Simulation summary

In$_{3}$AgSb$_{2}$Te$_{2}$ (P$\bar{4}$m2)
functional: vdW-DF-C09
shear modulus (Hill average): 16.20 GPa
Young's modulus (Hill average): 43.25 GPa
elastic constant C11: 67.32 GPa
elastic constant C12: 25.81 GPa
elastic constant C13: 37.23 GPa
elastic constant C33: 57.02 GPa

intermetallic Sc$_{3}$Zr$_{3}$VBi$_{2}$ (P$\bar{6}$2m)
functional: PET-OMat-S (machine-learned potential)
shear modulus (Hill average): 40.46 GPa
Young's modulus (Hill average): 103.0 GPa
elastic constant C11: 127.4 GPa
elastic constant C12: 55.41 GPa
elastic constant C13: 53.91 GPa
elastic constant C33: 104.4 GPa

InGa$_{3}$Al$_{2}$N$_{6}$ (indium gallium aluminum nitride) (C222)
functional: PET-OMAD-S (machine-learned potential)
shear modulus (Hill average): 89.05 GPa
Young's modulus (Hill average): 228.5 GPa
Poisson's ratio (Hill average): 0.283
Vickers hardness (empirical estimate): 13.45 GPa
longitudinal speed of sound in a polycrystal: 7.339 km/s
transverse speed of sound in a polycrystal: 4.036 km/s

Pb$_{6}$SiO$_{8}$ (F$\bar{4}$3m)
functional: SevenNet-0 (machine-learned potential)
shear modulus (Hill average): 12.86 GPa
Young's modulus (Hill average): 32.81 GPa
elastic constant C11: 35.81 GPa
elastic constant C12: 18.59 GPa
elastic constant C44: 16.84 GPa
Poisson's ratio (Hill average): 0.275

PtGe (platinum germanide) (P6$_{3}$/mmc)
functional: PET-OMat-S (machine-learned potential)
shear modulus (Hill average): 46.04 GPa
Young's modulus (Hill average): 123.3 GPa
elastic constant C11: 158.0 GPa
elastic constant C12: 95.98 GPa
elastic constant C13: 86.27 GPa
elastic constant C33: 345.7 GPa

Y$_{6}$Al$_{3}$O$_{2}$ (yttrium aluminum oxide) (I4/mmm)
functional: SevenNet-l3i5 (machine-learned potential)
shear modulus (Hill average): 20.14 GPa
Young's modulus (Hill average): 55.42 GPa
elastic constant C11: 129.1 GPa
elastic constant C12: 76.94 GPa
elastic constant C13: 46.30 GPa
elastic constant C33: 93.04 GPa

VFe$_{2}$Ge (vanadium iron germanide) (I4/mmm)
functional: PET-OMat-S (machine-learned potential)
shear modulus (Hill average): 85.07 GPa
Young's modulus (Hill average): 227.2 GPa
elastic constant C11: 341.2 GPa
elastic constant C12: 179.0 GPa
elastic constant C13: 181.1 GPa
elastic constant C33: 311.2 GPa

CdAg$_{2}$GeS$_{4}$ (I$\bar{4}$2m)
functional: PET-MAD-S 1.6 (machine-learned potential)
shear modulus (Hill average): 14.97 GPa
Young's modulus (Hill average): 41.23 GPa
elastic constant C11: 67.14 GPa
elastic constant C12: 51.65 GPa
elastic constant C13: 48.79 GPa
elastic constant C33: 71.66 GPa

intermetallic FeCoNi$_{3}$ (Cmcm)
functional: EAM (force field)
shear modulus (Hill average): 68.16 GPa
Young's modulus (Hill average): 179.7 GPa
Poisson's ratio (Hill average): 0.318
longitudinal speed of sound in a polycrystal: 5.414 km/s
transverse speed of sound in a polycrystal: 2.798 km/s
elastic Debye temperature: 418.1 K

K$_{2}$ReF$_{6}$ (potassium rhenium fluoride) (P$\bar{3}$m1)
functional: PBEsol
shear modulus (Hill average): 13.79 GPa
Young's modulus (Hill average): 35.90 GPa
elastic constant C11: 55.03 GPa
elastic constant C12: 21.03 GPa
elastic constant C13: 20.17 GPa
elastic constant C33: 41.83 GPa

intermetallic TiRuIr$_{2}$ (P4/mmm)
functional: MACE-MPA-0 (machine-learned potential)
shear modulus (Hill average): 146.8 GPa
Young's modulus (Hill average): 375.8 GPa
elastic constant C11: 432.1 GPa
elastic constant C12: 215.6 GPa
elastic constant C13: 206.9 GPa
elastic constant C33: 440.3 GPa

SrCd$_{2}$YTe$_{4}$ (strontium cadmium yttrium telluride) (Imma), Imma ordering, 62% unlike pairs
functional: MACE-MPA-0 (machine-learned potential)
shear modulus (Hill average): 15.88 GPa
Young's modulus (Hill average): 41.89 GPa
highest zone-centre vibration of the computed cell: 141.2 cm⁻¹
energy relative to the P2/m order: 5.072 meV/atom
Poisson's ratio (Hill average): 0.319
longitudinal speed of sound in a polycrystal: 3.182 km/s

Er3GaO (Pm-3m)
functional: MACE-MPA-0 (machine-learned potential)
shear modulus (Hill average): 47.83 GPa
Young's modulus (Hill average): 121.4 GPa
elastic constant C11: 156.1 GPa
elastic constant C12: 53.67 GPa
elastic constant C44: 45.70 GPa
Poisson's ratio (Hill average): 0.270

MoPd7 (P-6m2)
functional: EAM (force field)
shear modulus (Hill average): 40.70 GPa
Young's modulus (Hill average): 113.2 GPa
elastic constant C11: 234.4 GPa
elastic constant C12: 155.4 GPa
elastic constant C13: 120.1 GPa
elastic constant C33: 284.3 GPa

Ti$_{2}$Ta$_{2}$Nb$_{2}$C$_{3}$ (titanium tantalum niobium carbide) (C2/m)
functional: MACE-MPA-0 (machine-learned potential)
shear modulus (Hill average): 78.85 GPa
Young's modulus (Hill average): 210.7 GPa
Poisson's ratio (Hill average): 0.336
longitudinal speed of sound in a polycrystal: 5.917 km/s
transverse speed of sound in a polycrystal: 2.941 km/s
elastic Debye temperature: 410.1 K

Mn3FeCo4 (Pmmm)
functional: MEAM (force field)
shear modulus (Hill average): 44.39 GPa
Young's modulus (Hill average): 123.4 GPa
Poisson's ratio (Hill average): 0.390
longitudinal speed of sound in a polycrystal: 5.446 km/s
transverse speed of sound in a polycrystal: 2.316 km/s
elastic Debye temperature: 345.9 K

MgHg$_{2}$SeTe$_{2}$ (P3m1)
functional: PBEsol
shear modulus (Hill average): 13.12 GPa
Young's modulus (Hill average): 35.63 GPa
elastic constant C11: 65.88 GPa
elastic constant C12: 35.43 GPa
elastic constant C13: 27.62 GPa
elastic constant C33: 63.09 GPa

intermetallic Ti$_{4}$Ni$_{3}$ (P6/mmm)
functional: MACE-MPA-0 (machine-learned potential)
shear modulus (Hill average): 55.80 GPa
Young's modulus (Hill average): 148.8 GPa
elastic constant C11: 263.0 GPa
elastic constant C12: 109.5 GPa
elastic constant C13: 105.1 GPa
elastic constant C33: 189.0 GPa

MgGd$_{3}$O (magnesium gadolinium oxide) (R$\bar{3}$m)
functional: SevenNet-0 (machine-learned potential)
shear modulus (Hill average): 28.05 GPa
Young's modulus (Hill average): 72.35 GPa
elastic constant C11: 93.60 GPa
elastic constant C12: 37.92 GPa
elastic constant C13: 40.60 GPa
elastic constant C33: 90.71 GPa

Pb3CdSe4 (P4/mmm)
functional: MACE-MPA-0 (machine-learned potential)
shear modulus (Hill average): 21.93 GPa
Young's modulus (Hill average): 56.54 GPa
elastic constant C11: 69.52 GPa
elastic constant C12: 38.36 GPa
elastic constant C13: 22.36 GPa
elastic constant C33: 97.62 GPa

intermetallic Ir$_{3}$Ag$_{2}$Cu$_{2}$ (I4mm)
functional: SevenNet-l3i5 (machine-learned potential)
shear modulus (Hill average): 60.25 GPa
Young's modulus (Hill average): 162.2 GPa
elastic constant C11: 331.4 GPa
elastic constant C12: 97.03 GPa
elastic constant C13: 137.4 GPa
elastic constant C33: 203.1 GPa

Co3AgPt2Sb6 (R-3)
functional: PET-OMat-S (machine-learned potential)
shear modulus (Hill average): 44.87 GPa
Young's modulus (Hill average): 118.6 GPa
elastic constant C11: 163.0 GPa
elastic constant C12: 84.43 GPa
elastic constant C13: 77.32 GPa
elastic constant C33: 196.3 GPa

intermetallic WAu$_{3}$ (Pmmn)
functional: PET-OMat-S (machine-learned potential)
shear modulus (Hill average): 44.71 GPa
Young's modulus (Hill average): 123.5 GPa
Poisson's ratio (Hill average): 0.381
longitudinal speed of sound in a polycrystal: 3.536 km/s
transverse speed of sound in a polycrystal: 1.551 km/s
elastic Debye temperature: 201.6 K

TiTe5 (Cmmm)
functional: MACE-MPA-0 (machine-learned potential)
shear modulus (Hill average): 15.67 GPa
Young's modulus (Hill average): 41.89 GPa
Poisson's ratio (Hill average): 0.336
longitudinal speed of sound in a polycrystal: 3.161 km/s
transverse speed of sound in a polycrystal: 1.570 km/s
elastic Debye temperature: 169.1 K